Formula  Method  Remark  Result
MoTe2(001) (P21/m) on an InAs(110) (F-43m) substrate  r²SCAN+rVV10 with HSE06 band edges  this method failed a lab check: a barrier's change between two metals on one substrate  electron barrier 0.02 eV; hole barrier 0.27 eV
FePt(001) (P4/mmm) grown on CdSe(100) (F-43m)  r²SCAN+rVV10  -  shortest distance across 2.51 Å; interface dipole -1.63 eV
Hf on GaN(10-10)  r²SCAN with HSE06 band edges  this method failed its lab check  electron barrier 0.10 eV; hole barrier 3.05 eV
SrAs(10-10) (P-62m) grown on CaSe(100) (Fm-3m)  r²SCAN+rVV10  -  work of separation 0.77 J/m²; shortest distance across 2.99 Å; interface dipole -0.29 eV